According to Boltzmann equation in r2SCAN+U, BaMg2V2O8 in I41/acd has a coherence fraction κC/κL at 300 K (r2SCAN+U, BTE) of 23.51 % and a mean fractional linewidth ⟨Γ/ω⟩ at T = 300 K from the r2SCAN+U phonon Boltzmann equation of 1.80 %. According to r2SCAN meta-GGA, HgGa4As4S in #8 has a bulk modulus B0 of 68 GPa. According to DD-RSH-CAM with spin-orbit coupling, Ba2YInTe5 in #36 has a calculated smallest vertical gap relative to the band gap Eg, both from DD-RSH-CAM of 0.00 eV. According to r2SCAN meta-GGA, ScCrO3 in Pnma has a volume of 9.9 Å^3/atom. At the HSE06 hybrid DFT level, In3AsS2 in #31 shows a calculated Eg of 1.46 eV. According to derived from first-order quasi-harmonic phonons in HSE06 (with r2SCAN's k-mesh correction), MgZn3Te4 in I-42m has an absolute difference between the HSE06 mean linear thermal expansion coefficient at 300 K and 17 × 10⁻⁶/K of 8.72 ppm/°C. According to r2SCAN meta-GGA, Cs3AuGe4 in Pmmn has a lattice thermal conductivity along the a axis at 300 K from the Boltzmann transport equation with r2SCAN of 0.36 W/m-K, a κph(300 K) parallel to b from the Peierls–Boltzmann equation at the r²SCAN level of 0.28 W/m-K, a lattice thermal conductivity along the c axis at 300 K (BTE, r2SCAN) of 0.58 W/m-K, a Λ at κ_cum/κL = 0.5 (r2SCAN phonon BTE, 300 K) of 12.1 nm, a Tr(κL)/3 of the isotopically pure material at 300 K (BTE, r2SCAN functional) of 0.41 W/m-K and a τ_4ph⁻¹/τ_tot⁻¹ for heat-carrying modes (r2SCAN-BTE, T = 300 K) of 17.1 %. According to r2SCAN meta-GGA, Y2Ni5Cu5 in #47 has a bulk modulus B0 of 147 GPa. At the r2SCAN meta-GGA level, La4Zn3Bi8 in I-42m shows a shear modulus μ of 28 GPa and a modulus of elasticity in tension of 71 GPa. At the r2SCAN meta-GGA level, Y2MgPd3 in #164 shows a formation energy of -0.82 eV/atom. At the Meep, on r2SCAN+rVV10 with the gap of HSE06 level, CuN3 in I41/amd shows a wire-grid polarizer extinction ratio at 193 nm of 15.5 dB and a wire-grid transmission for the passed polarisation at 193 nm of 32 %. According to PBEsol, with HSE06's band energies, Ba2GeSe2S2 in #40 has a momentum relaxation time τm for holes of 9 fs, a hole mobility along the highest-mobility axis (full matrix elements) of 22 cm2/V·s, a magnitude of the Seebeck coefficient at a hole concentration of 10¹⁸ cm⁻³ in that model of 480 μV/K, a hole density-of-states effective mass (HSE06 bands) of 0.94 m_e, an electron mobility weighted by the density-of-states effective mass to the power 3/2 of 12 cm2/V·s and a weighted hole mobility μ(m*_DOS/me)^(3/2) of 14 cm2/V·s. According to r2SCAN meta-GGA, the (111) surface plane of Na2MnCl4 in #55 has an ionization energy of 5.92 eV. According to r2SCAN meta-GGA, Sc5NbRu6 in P-3m1 has a spin polarization of the current (negative for minority spin) of 0.00 %, a lowest plasma frequency ωp along any direction of 5.20 eV, a plasma frequency maximized over polarization directions of 5.70 eV, a ρ × λ of 10.5 10⁻¹⁶ Ω m², a resistivity × electron MFP, best axis of 10.1 10⁻¹⁶ Ω m² and a ρλ figure of merit along the least favorable axis of 10.8 10⁻¹⁶ Ω m². At the r2SCAN, quasi-harmonic to first order level, Nb5Si3B in #193 shows a r2SCAN-calculated average linear thermal expansivity at T = 300 K of 6.4 ppm/°C, a mean linear CTE (300–1000 K, r2SCAN) of 7.2 ppm/°C, a thermodynamic Gruneisen parameter γth at T = 300 K from the r2SCAN meta-GGA of 1.66 and an isochoric temperature derivative of pressure at 300 K from r2SCAN of 4.00 MPa/K. At the DFT-LDA level, the (171) surface plane of Hf2CuGe4 in #63 shows an E_vac − EF of 4.67 eV. At the r2SCAN+rVV10 level, CuIn2Se4 in #227 shows a magnetic moment of 0.00 μB/atom. According to ensemble Monte Carlo (on r2SCAN's valleys corrected by HSE06, with an input set by hand), chalcopyrite magnesium silicon arsenide (bands: hse06, direction: fastest, kelvin: 600, field: 100, length: 50, height: 0.05) (remark: with an input chosen by hand) has a Monte Carlo electron mobility along the field at 600 K of 73 cm2/V·s. At the r2SCAN meta-GGA level, perovskite potassium magnesium hydride shows a D_calc of 1.73 g/cm³, a decomposition energy (negative if stable) of -17 meV/atom and an energy of cohesion of 2.27 eV/atom. At the r2SCAN with independent particles and HSE06's gap level, KTl3Se2 in #12 shows a polarization anisotropy of the absorption onset of 0.19 eV, an ion-clamped dielectric constant within the independent-particle approximation (IPA) of 8.35, a photovoltaic efficiency limit for an absorber thickness of 500 nm of 11.2 % and an α(589 nm) of 11.22 per μm. According to r2SCAN meta-GGA, Sc2CoGa8 in #123 has a magnetic moment of 0.00 μB/atom. According to Boltzmann equation in r2SCAN+rVV10, Al4SiO8 in #12 has a fractional contribution of intermode tunnelling to κph at T = 300 K from the phonon Boltzmann equation in r2SCAN of 1.98 %, an anisotropy factor κ_lat(max)/κ_lat(min) at T = 300 K from the BTE with the r2SCAN meta-GGA of 2.41, a lattice thermal conductivity along the least conductive direction at 300 K (BTE, r2SCAN) of 17.78 W/m-K, a mean relative phonon linewidth at 300 K (BTE, r2SCAN) of 0.98 %, a BTE-calculated mean phonon thermal conductivity κph at 300 K using the r²SCAN functional of 28.89 W/m-K and an average κ_lat (r2SCAN+vdW, 300 K, grain size 20 nm) of 10.09 W/m-K. At the vdW-DF-cx level, anticotunnite cesium selenide shows a magnetic moment of 0.00 μB/atom. According to r2SCAN meta-GGA, hcp gadolinium in #194 has a shear modulus μ of 26 GPa and a modulus of elasticity in tension of 63 GPa. When it is measured, the shear modulus is 23.3 GPa (polycrystal, 300 K) and the Young's modulus is 56.2 GPa.